Mg6MnRh5 [Cmmm]
functional: DFT-r2SCAN
⟨V_Bader⟩(Mg): 5.3 Å3
⟨V_Bader⟩(Mn): 18.3 Å3
⟨V_Bader⟩(Rh): 26.4 Å3

SrLa2Ag2 [Cmcm]
functional: DFT-r2SCAN
⟨V_Bader⟩(Sr): 22.1 Å3
⟨V_Bader⟩(La): 31.2 Å3
⟨V_Bader⟩(Ag): 34.3 Å3

TiNb2P [Cmcm]
functional: DFT-r2SCAN
⟨V_Bader⟩(Ti): 11.9 Å3
⟨V_Bader⟩(Nb): 17.6 Å3
⟨V_Bader⟩(P): 18.5 Å3

LaNi6As4 [P-6m2]
functional: DFT-r2SCAN
⟨V_Bader⟩(La): 19.1 Å3
⟨V_Bader⟩(Ni): 11.7 Å3
⟨V_Bader⟩(As): 16.7 Å3

C14 MgCo2
functional: DFT-r2SCAN
⟨V_Bader⟩(Mg): 5.6 Å3
⟨V_Bader⟩(Co): 17.0 Å3

SrPdIn2Sn [I4mm]
functional: DFT-r2SCAN
⟨V_Bader⟩(Sr): 20.6 Å3
⟨V_Bader⟩(Pd): 25.8 Å3
⟨V_Bader⟩(In): 24.6 Å3
⟨V_Bader⟩(Sn): 33.0 Å3

Y3TaO7 [P-1]
functional: DFT-r2SCAN
⟨V_Bader⟩(Y): 12.5 Å3
⟨V_Bader⟩(Ta): 9.0 Å3
⟨V_Bader⟩(O): 14.2 Å3

Cu4NiSi2S7 [P1]
functional: DFT-r2SCAN
⟨V_Bader⟩(Cu): 13.3 Å3
⟨V_Bader⟩(Ni): 12.9 Å3
⟨V_Bader⟩(Si): 6.2 Å3
⟨V_Bader⟩(S): 23.5 Å3